DFT results

PBEsol predicts that Se_O (next to 2 Al and 1 Ti) in β-Al2TiO5 (on 1 of 30 sublattice sites) has an energy of substitution of 5.83 eV.
PET-MAD-S 1.6 (machine-learned potential) predicts that Zr substituting for Nb (site 4 of 4) in Nb15Rh in Pm-3m (1 in 30) has an energy of substitution of 0.10 eV.
PET-OMat-S (machine-learned potential) predicts that N_Te in Nb3Te in Pm-3n (on 1 of 8 sublattice sites) has an energy of substitution of 2.17 eV.
optB86b-vdW gives Zn_Fe in FeMnAl2 in P4/mmm (on 1 of 8 sublattice sites) (remark: doubtful: it includes the strain energy of another functional's geometry) an energy of substitution of 1.28 eV.
r2SCAN predicts that Ir_Cu in stannite Cu2ZnGeTe4 (on 1 of 8 sublattice sites) has an energy of substitution of 1.66 eV.
WC predicts that Cd substituting for In (12-fold site) in LaMnIn5 in P4/mmm (1 in 20) (remark: doubtful: it includes the strain energy of another functional's geometry) has an energy of substitution of 0.15 eV.
OFR2 gives Hg substituting for Al in Mg4AlSn in P4/mmm (1 in 4) an energy of substitution of -0.81 eV.
r2SCAN gives Ge substituting for Ti in TiCu2Al in Fm-3m (1 in 8) an energy of substitution of 1.86 eV.